{"compound": "calcite-type indium borate", "method": "HSE06@PBE", "calculated energy gap [eV]": 4.30, "measured": "band gap 5.3 eV (calcite type, powder)"}
{"compound": "Li4SiCO6", "space_group": "C2, no. 5", "method": "DFT (PBEsol)", "calculated energy gap [eV]": 3.58}
{"compound": "TiIrO4", "space_group": "Cmmm, no. 65", "system": "+2% uniaxial strain along [001]", "method": "DFT (LDA)", "calculated energy gap [eV]": 0.00}
{"compound": "BaPbZr2O6", "space_group": "P4mm, no. 99", "method": "r²SCAN0", "calculated energy gap [eV]": 5.50}